Ta substituting for Ti (15-fold site) in Ti2Nb4Co7 (R3m) (1 in 8) was studied in DFT (r2SCAN), where its substitution energy equals 0.16 eV.
Within PET-OMat-S (machine-learned potential), tetragonal Ir4Ru5 (I4/mmm, #139) is found to have an elastic constant C44 of 261.5 GPa, a highest zone-centre vibration of the computed cell of 227.8 cm⁻¹, a Poisson's ratio (Hill average) of 0.229, a longitudinal speed of sound in a polycrystal of 5.982 km/s, a transverse speed of sound in a polycrystal of 3.547 km/s and an elastic Debye temperature of 484.2 K.
Within hybrid DFT (HSE06), a neutral Si vacancy in BaCu2Si (R-3m) (32-atom cell, from the pure elements) (remark: doubtful: it includes the strain energy of another functional's geometry) is found to have a formation energy of 2.41 eV.
rhombohedral NbPo2H (R3m, #160) was studied in rVV10, where its elastic constant C13 equals 16.19 GPa, its elastic constant C33 equals 49.52 GPa, its elastic constant C44 equals 11.43 GPa and its Poisson's ratio (Hill average) equals 0.276.
Within DFT (PBEsol), the (010) surface of La5CoAu2 (Pbam) (12.4 Å film) is found to have a density of states within about 0.2 eV of the Fermi level of 0.997 states/eV per atom.
A neutral Pt vacancy in Ca2PtAu (Fm-3m) (32-atom cell, from the pure elements) was studied in DFT (PBEsol), where its formation energy equals 1.34 eV.
Neutral antisite palladium on the aluminum sublattice (Pd_Al) in tetragonal Pd4In3Al (P4/mmm, #123) (vs. pure elements, 32 atoms/cell) was studied in DFT (r2SCAN) (remark: doubtful), where its formation energy equals 1.30 eV.
monoclinic LuPd2Au2 (C2/m, #12) was studied in r²SCAN+SOC (remark: doubtful: it includes the strain energy of another functional's geometry), where its formation energy equals -0.70 eV/atom.
Neutral antisite platinum on the palladium sublattice (Pt_Pd) in tetragonal ScPt5Pd2 (I4/mmm, #139) (32 atoms per supercell) was studied in SOGGA, where its density of states within about 0.4 eV of the Fermi level equals 0.914 states/eV per atom.
Within hybrid DFT (HSE06), a cubic Al12Si(001) slab (Im-3, #204) (11.4 Å thin film) (remark: doubtful: it includes the strain energy of another functional's geometry) is found to have a surface energy of 0.92 J/m2.
monoclinic Sr3Au2SnPb3 (Cm, #8) was studied in SOGGA, where its density of states within about 0.4 eV of the Fermi level equals 0.418 states/eV per atom and its energy of mixing from Sr3Au2Sn4 and Sr3Au2Pb4 in the C2/m structure equals 7.716 meV/atom.
Within DFT (LDA), VCdI4 (C2/m) (remark: doubtful: it includes the strain energy of another functional's geometry) is found to have a formation energy of -0.85 eV/atom.
AgZn4 (I4/mmm) was studied in HSE12, where its density of states within about 0.2 eV of the Fermi level equals 0.217 states/eV per atom.
A neutral Ba-on-Ca antisite in Ba9SrCa2 (P4/mmm) (24-atom cell, from the pure elements) was studied in DFT (PBEsol), where its formation energy equals 0.02 eV.
The (001) surface of Ti3Zn2O (P4132) (5.1 Å film) was studied in WC (remark: doubtful: it includes the strain energy of another functional's geometry), where its surface energy equals 2.49 J/m2.
A zirconium-on-calcium substitution (Zr_Ca) (next to 10 Cu and 2 Zn) in orthorhombic Ca2Cu3Zn (Fmmm, #69) (1 of 12 replaced) was studied in r²SCAN+D3(BJ)-ATM, where its density of states within about 0.4 eV of the Fermi level equals 0.515 states/eV per atom.
Within DFT (PBEsol), an orthorhombic CuZn3Ga(010) slab (Cmcm, #63) (23.0 Å thin film) is found to have a work function of 4.25 eV.
Cd substituting for Na in NaNbO3 (R3c) (1 in 8) was studied in DFT (LDA) (remark: doubtful: it includes the strain energy of another functional's geometry), where its substitution energy equals 2.38 eV.
Within DFT (r2SCAN), hexagonal Co5Ni (P-62m, #189) is found to have a net magnetic moment of 1.58 μB/atom.
Within PET-OMAD-S (machine-learned potential), the (111) surface of Rb2NbCl6 (Fm-3m) (17.2 Å film) is found to have a surface energy of 0.06 J/m2.
an orthorhombic Sc3NiZn2(010) slab (Cmmm, #65) (13.7 Å thin film) was studied in WC (remark: doubtful: it includes the strain energy of another functional's geometry), where its surface energy equals 1.46 J/m2.
Within DFT (LDA), an orthorhombic V3C(100) slab (Pmmn, #59) (6.2 Å thin film) is found to have a density of states within about 0.2 eV of the Fermi level of 1.165 states/eV per atom, a spin polarisation near the Fermi level of -23.26 % and a largest spin moment on one atom of 1.143 μB.
A neutral silicon vacancy defect (Vac_Si) (6-fold site) in hexagonal Co6ZrSi4 (P-6m2, #187) (vs. pure elements, 33 atoms/cell) was studied in DFT (r2SCAN) (remark: doubtful), where its formation energy equals 3.01 eV.
monoclinic Sc4Sb2PS (P2/m, #10) was studied in OFR2, where its density of states within about 0.4 eV of the Fermi level equals 0.354 states/eV per atom.